Q: What does GGA-PBEsol give for TiCo (R-3m) (remark: doubtful: it includes the strain energy of another functional's geometry)?
A: The mixing enthalpy (reference states: Ti and Co, both in space group P63/mmc) is -383.6 meV per atom.